Simulation summary

Calculations on LiGaCl3 (space group Pnma) with DFT-r2SCAN yield a B_0 of 21 GPa.
With DFT-r2SCAN, we obtain for YMn2Ga5 (space group I4/mmm) a B_0 of 83 GPa.
With DFT-r2SCAN, we obtain for Ta2NbRh3 (space group P4/mmm) a B_0 of 249 GPa.
With DFT-r2SCAN, we obtain for HfAlGe (space group Cmcm) a B_0 of 115 GPa.